{"formula": "GeTeSe", "sg": "Immm, no. 71", "xc": "r2SCAN+rVV10", "plasma frequency [eV]": 2.28, "rms Fermi velocity [×10⁵ m/s]": 5.02, "resistivity times mean free path [×10⁻¹⁶ Ω m²]": 50.5, "lowest plasma frequency [eV]": 1.57, "highest plasma frequency [eV]": 3.15, "resistivity times mean free path along best axis [×10⁻¹⁶ Ω m²]": 26.2}
{"formula": "Pt2CuAg", "sg": "R-3m, no. 166", "xc": "r2SCAN", "width of hyperbolic range [eV]": 0.00, "mean interband ε2 from 800 to 2500 nm": 34}